Calculated properties

ε-indium monoselenide (P-6m2), sheet, 2 layers / PBE+D3(BJ) / average electron effective mass 0.15 m0
SiGeCOS (Cc) / LDA (remark: doubtful) / average electron effective mass 0.63 m0
Ti<sub>2</sub>GeO<sub>6</sub> (C222) / PBEsol (remark: doubtful) / average electron effective mass 1.58 m0
Pb<sub>2</sub>SnCs<sub>3</sub>Br<sub>9</sub> (P-3m1) / r2SCAN / average electron effective mass 0.20 m0
Cs2PbCdBr3Cl3 (Pmmm) / r2SCAN / average electron effective mass 0.34 m0
3R-molybdenum disulfide (R3m), sheet, 1 layer / r²SCAN+rVV10 / average electron effective mass 0.47 m0
NbTaY<sub>6</sub>O<sub>14</sub> (C2/m) / PBEsol (remark: doubtful) / average electron effective mass 2.64 m0
Ga<sub>5</sub>AlP<sub>3</sub>As<sub>3</sub> (Cm) / PBEsol+D3 / average electron effective mass 0.11 m0
AlLa<sub>3</sub>O<sub>6</sub> (Cmc2<sub>1</sub>) / PBEsol / average electron effective mass 0.99 m0
MoSeTe (P63mc), sheet, 2 layers / PBE+D3(BJ) / average electron effective mass 0.59 m0
Cd<sub>3</sub>ZnTe<sub>2</sub>Se<sub>2</sub> (Fmm2) / PBE / average electron effective mass 0.05 m0
BiSbSeTe<sub>2</sub> (R3m), sheet, 2 layers / PBE+D3(BJ) (remark: doubtful: differences from other cells or methods may come from unequal k-meshes, smearings or other settings) / average electron effective mass 0.08 m0
ordered Mg<sub>0.5</sub>Zn<sub>0.5</sub>F<sub>2</sub> (Cmmm) / GLLB-SC / average electron effective mass 0.60 m0
Al<sub>3</sub>GaSb<sub>2</sub>As<sub>2</sub> (Amm2) / r²SCAN+D3(BJ) (remark: doubtful) / average electron effective mass 0.17 m0
LiNa<sub>2</sub>N<sub>3</sub>C<sub>3</sub>O<sub>3</sub> (Cm) / PBEsol / average electron effective mass 0.67 m0
Bi<sub>3</sub>Cu<sub>4</sub>SbS<sub>8</sub> (Pm) / PBEsol / average electron effective mass 0.47 m0